DFT results

Task: estimate the r2SCAN+rVV10 result for Sr2LuBiO6 (space group P21/c).
Answer: IR intensity of the strongest mode 1036 km/mol per formula unit, volume-normalized sum of all IR mode intensities 52.83 km/mol per Å³, fraction of the total IR intensity in the strongest line 14 % and highest Γ-point phonon frequency without LO–TO splitting 676 cm^-1

Task: estimate the r2SCAN+rVV10 result for tetragonal Mg4MnTe4Se (space group I-4).
Answer: IR intensity of the strongest mode 740 km/mol per formula unit, volume-normalized sum of all IR mode intensities 7.82 km/mol per Å³, fraction of the total IR intensity in the strongest line 30 % and highest Γ-point phonon frequency without LO–TO splitting 286 cm^-1